DFT results

formula  symmetry  case  functional  remark  result
amorphous SiO2 with 4.1 OH per nm²  -  band of the O-H stretch of OH bonded to Hf (the lower in wavenumber of 2 such; one mode per cell) at the reacting site before the step O-H* + O-Hf(OH)3* → (O)2Hf(OH)2* + H2O (earlier: HfCl4 binds at O-H and loses Cl as HCl, then H2O replaces the grafted group's Cl with OH, releasing HCl (three times)), 1.5 nm² cell  rev-vdW-DF2  such values missed their lab check in r2SCAN+rVV10; one small patch, and a learned potential made the glass  harmonic frequency 3703 cm⁻¹
Cl-terminated Si(001)-(2×1)  -  band of the symmetric Si-Cl stretch of Cl bonded to Si (mixed with the Ge-Si stretch of Si bonded to three Cl and Ge; one mode per cell) at the reacting site after the step SiCl2(g) + Cl* → SiCl3* (at a surface Ge atom next to Ge), 2.4 nm² surface cell  rev-vdW-DF2  the product may have lower forms  harmonic frequency 489 cm⁻¹
zinc-blende gallium monoarsenide  F-43m  As<sub>Ga</sub>-B<sub>Ga</sub> pair, charge +1, Cs symmetry, local vibrational mode: the 3rd highest of 3  PBEsol at r²SCAN's lattice  -  vibrational wavenumber in the harmonic approximation using a cell with 64 sites and a single k point 503 cm⁻¹
bare (0001)-oriented Ru  -  band of the C-C stretch of CH bonded to two C and Ru (mixed with the bend of CH bonded to two C and Ru; the 5th highest in wavenumber of 5 such; one mode per cell) at the reacting site after the step RuCp2 → Ru(C5H5)* + C5H5*, 1.0 nm² surface cell  r²SCAN+rVV10  such values missed their lab check in r2SCAN+rVV10; the product may have lower forms  harmonic frequency 933 cm⁻¹; harmonic frequency of the deuterated isotopologue (D replacing H) 728 cm⁻¹
amorphous Si<sub>3</sub>N<sub>4</sub> surface terminated with 4.3 NH<sub>2</sub> and 4.3 NH groups per nm²  -  gain peak (mostly the scissor of NH2 bonded to Si) in the infrared difference spectrum (after less before, reacting groups only, field normal to the surface, 20 cm-1 line width) of the step N-H* + SiMe3(NMe2) → N-SiMe3* + HNMe2, 1.2 nm² surface cell  r²SCAN+rVV10  such values missed their lab check in r2SCAN+rVV10; one small patch, and a learned potential made the glass; the product may have lower forms  harmonic frequency 1558 cm⁻¹
ferroelectric orthorhombic hafnium(IV) oxide  -  V<sub>Hf</sub>-H<sub>i</sub> pair, charge -1, C1 symmetry, local vibrational mode: the highest of 3, mainly a stretch of O-H  HSE06 at r²SCAN's lattice  -  harmonic vibrational frequency 3600 cm⁻¹
bare (110)-oriented Mo  -  band of the rock of CH3 bonded to O (2 modes per cell) at the reacting site before the step OMe* → O* + CH3* (earlier: OMe is adsorbed alone), 1.1 nm² surface cell  rev-vdW-DF2  such values missed their lab check in r2SCAN+rVV10  intensity-weighted average harmonic wavenumber 1126 cm⁻¹
pristine α-Al<sub>2</sub>O<sub>3</sub>(0001)  -  band of the Al-O stretch of O bonded to three Al and Hf (mixed with the Hf-O stretch of O bonded to Al and Hf; symmetric Hf-O stretch of O bonded to three Al and Hf; one mode per cell) at the reacting site after the step HfCl3* → HfCl2* + Cl* (earlier: HfCl4 dissociates at its bond to Cl), 1.4 nm² surface cell  r²SCAN+rVV10  such values missed their lab check in r2SCAN+rVV10; other bonds also changed, which the equation doesn't show; the product may have lower forms  harmonic frequency 758 cm⁻¹
4H-SiC  P63mc  Cl on C's site next to P on Si's site, 4H polytype, charge +1, Cs symmetry, local vibrational mode: the highest of 3, mostly of atoms other than the defect's P, in a phonon gap  HSE06 at r²SCAN's lattice  its lab check passed, but had no case like this  harmonic vibrational frequency 684 cm⁻¹
zinc-blende boron monoarsenide  -  C<sub>As</sub>-H<sub>i</sub> pair, charge -1, C3v symmetry, local vibrational mode: the 3rd highest of 7 found about its light atoms, 2-fold degenerate  PBEsol at r²SCAN's lattice  further local modes may be missing  vibrational wavenumber in the harmonic approximation using a cell with 64 sites and a single k point 880 cm⁻¹
2×1-reconstructed (100) face of germanium with each row consisting of identically oriented SH–Ge–Ge–H dimers  -  band of the rock of CH3 bonded to N (mixed with the antisymmetric deformation of CH3 bonded to N; the highest in wavenumber of 3 such; 3 modes per cell) at the reacting site after the step S-H* + Hf(NMe2)4 → S-Hf(NMe2)3* + HNMe2, 1.3 nm² surface cell  rev-vdW-DF2  the product may have lower forms  intensity-weighted average harmonic wavenumber 1243 cm⁻¹
wurtzite zinc monoxide  P6<sub>3</sub>mc  Al<sub>Zn</sub>-V<sub>Zn</sub> pair, charge -1, C1 symmetry, local vibrational mode: the highest of 7 found about its light atoms, mainly a stretch of O-Al  r2SCAN  its lab check passed, but had no case like this; the defect has a further local mode, which wasn't calculated  harmonic vibrational frequency 806 cm⁻¹; harmonic frequency ω with an O atom 1.73 Å away from the defect's Al labeled as ¹⁸O instead of ¹⁶O 779 cm⁻¹
cubic yttrium sesquioxide  -  Al<sub>Y</sub> center, charge +2, C2 symmetry, local vibrational mode: the 2nd highest of 2, mainly a stretch of O-Al  HSE06 at r²SCAN's lattice  its lab check passed, but had no case like this; may lie within the host's longitudinal optical band  harmonic vibrational frequency 649 cm⁻¹
alpha-tin(II) oxide  -  H<sub>i</sub>-H<sub>i</sub> pair, charge +2, C1 symmetry, local vibrational mode: the 3rd highest of 6, a bend or wag of H across its bond to O  PBEsol at r²SCAN's lattice  the structure may be metastable in r2SCAN  harmonic vibrational frequency 986 cm⁻¹
zinc telluride  F-43m  H<sub>i</sub> center, charge -1, C2v symmetry, local vibrational mode: the 2nd highest of 4  r2SCAN  -  harmonic vibrational frequency 1123 cm⁻¹; vibrational wavenumber in the harmonic approximation using a cell with 64 sites and a single k point 1059 cm⁻¹; wavenumber ν̃ in the harmonic approximation for ²H on the defect's H site 799 cm⁻¹
InGaZnO<sub>4</sub> (amorphous, surface OH: 6.9 nm⁻²)  -  band of the Ga-O stretch of OH bonded to Ga (the lower in wavenumber of 2 such; one mode per cell) at the reacting site before the step O-H* + TiCl4 → O-TiCl3* + HCl, 1.2 nm² surface cell  r²SCAN+rVV10  such values missed their lab check in r2SCAN+rVV10; one small patch, and a learned potential made the glass  harmonic frequency 623 cm⁻¹
bare InP(110)  -  band of the rock of CH3 bonded to Si (the 2nd highest in wavenumber of 4 such; 2 modes per cell) at the reacting site after the step SiMe3(NMe2) → SiMe3* + NMe2*, 1.5 nm² cell  r²SCAN+rVV10  the product may have lower forms  intensity-weighted average harmonic wavenumber 842 cm⁻¹; harmonic frequency of the deuterated isotopologue (D replacing H) 703 cm⁻¹
cubic scandium sesquioxide  Ia-3  F<sub>O</sub>-H<sub>i</sub> pair, charge 0, C1 symmetry, local vibrational mode: the 3rd highest of 3  r2SCAN  -  harmonic vibrational frequency 933 cm⁻¹; vibrational wavenumber in the harmonic approximation using a cell with 80 sites and a single k point 917 cm⁻¹
cubic gallium monophosphide  -  P<sub>Ga</sub> center, charge +1, Td symmetry, local vibrational mode: the 2nd highest of 2, 3-fold degenerate, in a phonon gap  PBEsol at r²SCAN's lattice  its lab check passed, but had no case like this; the cell may be too small  vibrational wavenumber in the harmonic approximation using a cell with 64 sites and a single k point 273 cm⁻¹
clean Si<sub>0.25</sub>Ge<sub>0.75</sub>(001)-2×1  -  band of the wag of AsH2 bonded to Si (one mode per cell) at the reacting site after the step AsH3(g) → AsH2* + H* (at the two atoms of one dimer (bare Si and bare Si)), 2.5 nm² surface cell  PBEsol  the product may have lower forms  harmonic frequency 558 cm⁻¹
bare (111)-oriented Rh  -  band of the symmetric Rh-N stretch of N bonded to two C and two Rh (mixed with the motion of the slab's own bonds; one mode per cell) at the reacting site before the step NMe2* + H* → HNMe2 (earlier: HNMe2 dissociates at a bond to H), 1.0 nm² surface cell  rev-vdW-DF2  such values missed their lab check in r2SCAN+rVV10  harmonic frequency 309 cm⁻¹
wurtzite AlN  P63mc  B on Al's site next to C on N's site, charge -1, Cs symmetry, local vibrational mode: the only one, shared by the defect's B and C  RPBE at r²SCAN's lattice  may lie within the host's longitudinal optical band  harmonic vibrational frequency 925 cm⁻¹
wurtzite gallium mononitride  -  P<sub>N</sub>-V<sub>Ga</sub> pair, charge -3, Cs symmetry, local vibrational mode: the 2nd highest of 3, in a phonon gap  RPBE at r²SCAN's lattice  its lab check passed, but had no case like this  harmonic vibrational frequency 407 cm⁻¹
hexagonal La<sub>2</sub>O<sub>3</sub>(0001) hydroxylated to 10.0 OH groups per nm²  -  band of the bend of OH bonded to Hf and two La (the 3rd highest in wavenumber of 4 such; one mode per cell) at the reacting site before the step O-HfCl3* + H2O → O-HfCl2(OH)* + HCl (earlier: HfCl4 binds at O-H and loses Cl as HCl), 1.2 nm² surface cell  PBEsol  such values missed their lab check in r2SCAN+rVV10; one of several forms of this termination; less sure, as it couples to atoms that were held  harmonic frequency 873 cm⁻¹
bare (111)-oriented Ir  -  band of the wag of CH2 bonded to C and Ir (mixed with the rock of CH3 bonded to C; one mode per cell) at the reacting site before the step ZnEt* → Zn* + Et* (earlier: ZnEt2 dissociates at its bond to Et), 1.0 nm² surface cell  rev-vdW-DF2  such values missed their lab check in r2SCAN+rVV10  harmonic frequency 1128 cm⁻¹
Si<sub>0.75</sub>Ge<sub>0.25</sub>(001)-2×1:H (termination intact outside the reaction site)  -  band of the antisymmetric Si-H stretch of SiH3 bonded to Si (4 modes per cell) at the reacting site after the step Si2H6(g) → SiH3* + SiH3* (at the two atoms of one dimer (bare Si and bare Si)), 2.4 nm² surface cell  PBEsol  the product may have lower forms  intensity-weighted average harmonic wavenumber 2142 cm⁻¹
zinc-blende gallium(III) antimonide  -  H<sub>i</sub> center, charge +1, C3v symmetry, local vibrational mode: the highest of 2, mainly a stretch of Sb-H  HSE06 at r²SCAN's lattice  rough, as the stretch pulls hard on its neighbours  vibrational wavenumber in the harmonic approximation using a cell with 64 sites and a single k point 1803 cm⁻¹
ZrO<sub>2</sub>(001) (monoclinic, hydroxylated, 7.5 bridging OH/nm²)  -  band of the bend of OH bonded to two Zr (the 2nd highest in wavenumber of 3 such; 3 modes per cell) at the reacting site before the step O-H* + MoO2Cl2 → O-MoO2Cl* + HCl, 1.1 nm² surface cell  PBEsol  such values missed their lab check in r2SCAN+rVV10  intensity-weighted average harmonic wavenumber 653 cm⁻¹
bare W(110)  -  band of the antisymmetric C-H stretch of CH3 bonded to Si and W (2 modes per cell) at the reacting site after the step SiMe3(NMe2) → SiMe3* + NMe2*, 1.1 nm² cell  PBEsol  such values missed their lab check in r2SCAN+rVV10; the product may have lower forms  intensity-weighted average harmonic wavenumber 3040 cm⁻¹
zinc-blende CdTe  F-43m  vacancy of Cd next to interstitial H, charge -1, C3v symmetry, local vibrational mode: the highest of 2, mainly a stretch of Te-H  HSE06 at r²SCAN's lattice  -  vibrational wavenumber in the harmonic approximation using a cell with 64 sites and a single k point 2083 cm⁻¹